Ta2O5 (space group Cmmm), (100) surface, 9.7 Å film
functional: PW91
remark: doubtful: it includes the strain energy of another functional's geometry
surface energy: 0.77 J/m²